Simulation summary

The band of the wag of CH2 bonded to C and N (one mode per cell) at the reacting site before the step O-Hf(NEtMe)(OH)2* + H2O → O-Hf(OH)3* + HNEtMe (earlier: Hf(NEtMe)4 binds at O-H and loses NEtMe as HNEtMe, then H2O replaces the grafted group's NEtMe with OH, releasing HNEtMe (twice)) on α-cristobalite SiO2(101) with 4.9 single silanols per nm² (1.6 nm² cell) was studied in PBEsol (remark: not checked against measurements), where its out-of-plane IR intensity per cell equals 5.7 km/mol.